First-principles data

## zinc-blende Ge₀.₅Si₀.₅, Hᵢ, ordered structure, -1 charge state, electron-phonon scattering neglected
PBEsol (partly with r²SCAN force constants) + T-matrix and Boltzmann transport results
remark: the same calculation in r2SCAN missed its lab check on dopants that give free carriers; from a small supercell, whose images affect the defect strongly; the real, disordered material conducts heat much less well
threshold defect concentration (lowering the lattice thermal conductivity at 300 K by 10%): 1.4e+19 cm⁻³
threshold defect concentration (lowering the lattice thermal conductivity at 300 K by 50%): 2.2e+20 cm⁻³

## rutile SnO2 (P42/mnm), vacancy on O's site, neutral, averaged over directions
r²SCAN + T-matrix and Boltzmann transport results
remark: this method missed its lab check; a lower structure may have been missed; this charge state may not be the stable one
threshold defect concentration (lowering the lattice thermal conductivity at 300 K by 10%): 1.1e+19 cm⁻³
threshold defect concentration (lowering the lattice thermal conductivity at 300 K by 50%): 1.8e+20 cm⁻³

## wurtzite AlN (No. 186), Mn_Al, charge state +2, 2 unpaired electrons, free-carrier scattering neglected, directionally averaged
HSE06 (partly with r²SCAN force constants) + T-matrix and Boltzmann transport results
remark: the same calculation in r2SCAN missed its lab check on dopants that give free carriers; the defect's scattering is probably a little low; leaves out scattering by the defect's spin or reorientation
threshold defect concentration (lowering the lattice thermal conductivity at 300 K by 10%): 9.9e+18 cm⁻³
threshold defect concentration (lowering the lattice thermal conductivity at 300 K by 50%): 1.4e+20 cm⁻³

## β-Si₃N₄, Y_Si, -1 charge state, excluding phonon scattering by free carriers, isotropic average
r²SCAN + T-matrix and Boltzmann transport results
remark: this method missed its lab check on dopants that give free carriers; the defect's scattering is probably a little low; this method makes the pure crystal's conductivity far too high; a defect's relative effect may be much too large
threshold defect concentration (lowering the lattice thermal conductivity at 300 K by 10%): 1.5e+18 cm⁻³
threshold defect concentration (lowering the lattice thermal conductivity at 300 K by 50%): 2.3e+19 cm⁻³

## zinc-blende GaSb (No. 216), In_Ga, uncharged
r²SCAN + T-matrix and Boltzmann transport results
remark: this method missed its lab check
threshold defect concentration (lowering the lattice thermal conductivity at 300 K by 10%): 2.1e+19 cm⁻³
threshold defect concentration (lowering the lattice thermal conductivity at 300 K by 50%): 4.5e+20 cm⁻³

## 4H-SiC (P63mc), Al on C's site, 4H polytype, hexagonal (h) C site, charge -1, no free-carrier scattering, averaged over directions
r²SCAN + T-matrix and Boltzmann transport results
remark: this method missed its lab check on dopants that give free carriers; the defect's scattering is probably a little low
threshold defect concentration (lowering the lattice thermal conductivity at 300 K by 10%): 4.5e+18 cm⁻³
threshold defect concentration (lowering the lattice thermal conductivity at 300 K by 50%): 9e+19 cm⁻³

## zinc-blende AlP (F-43m), Be on Al's site, charge -1, no free-carrier scattering
HSE06 (partly with r²SCAN force constants) + T-matrix and Boltzmann transport results
remark: the same calculation in r2SCAN missed its lab check on dopants that give free carriers; the defect's scattering is probably a little low
threshold defect concentration (lowering the lattice thermal conductivity at 300 K by 10%): 3.3e+19 cm⁻³
threshold defect concentration (lowering the lattice thermal conductivity at 300 K by 50%): 6e+20 cm⁻³

## diamond (C), Tiᵢ, uncharged
HSE06 (partly with r²SCAN force constants) + T-matrix and Boltzmann transport results
remark: the same calculation in r2SCAN missed its lab check; from a small supercell, whose images affect the defect strongly
threshold defect concentration (lowering the lattice thermal conductivity at 300 K by 10%): 1e+18 cm⁻³
threshold defect concentration (lowering the lattice thermal conductivity at 300 K by 50%): 1.4e+19 cm⁻³

## alpha-Ge, Hf_Ge, neutral, Hf relaxed off-center, resembling a vacancy-interstitial pair
r²SCAN + T-matrix and Boltzmann transport results
remark: this method missed its lab check; rough, as its electronic state depends on the k-points
threshold defect concentration (lowering the lattice thermal conductivity at 300 K by 10%): 1.5e+18 cm⁻³
threshold defect concentration (lowering the lattice thermal conductivity at 300 K by 50%): 2.7e+19 cm⁻³

## wurtzite ZnO, Mg_Zn, neutral charge state, isotropic average
HSE06 (partly with r²SCAN force constants) + T-matrix and Boltzmann transport results
remark: the same calculation in r2SCAN missed its lab check
threshold defect concentration (lowering the lattice thermal conductivity at 300 K by 10%): 1.1e+20 cm⁻³

## sapphire (Al₂O₃), Pd_Al, +1 charge state, excluding phonon scattering by free carriers, isotropic average
r²SCAN + T-matrix and Boltzmann transport results
remark: this method missed its lab check on dopants that give free carriers; the defect's scattering is probably a little low
threshold defect concentration (lowering the lattice thermal conductivity at 300 K by 10%): 3.5e+19 cm⁻³
threshold defect concentration (lowering the lattice thermal conductivity at 300 K by 50%): 5.8e+20 cm⁻³

## cubic GaAs, Cl_As, q = +2, no scattering by free electrons or holes
PBEsol (partly with r²SCAN force constants) + T-matrix and Boltzmann transport results
remark: the same calculation in r2SCAN missed its lab check on dopants that give free carriers; the defect's scattering is probably a little low
threshold defect concentration (lowering the lattice thermal conductivity at 300 K by 10%): 5.5e+18 cm⁻³
threshold defect concentration (lowering the lattice thermal conductivity at 300 K by 50%): 1e+20 cm⁻³